Crystal & Space group & System & Theory & Remark & E_f [eV] \\
\hline
TiRu2IrO8 & Cmm2 & neutral Ru vacancy (site 1 of 2), 24-atom cell, from the pure elements & DFT-PBEsol & doubtful: it includes the strain energy of another functional's geometry & 3.77 \\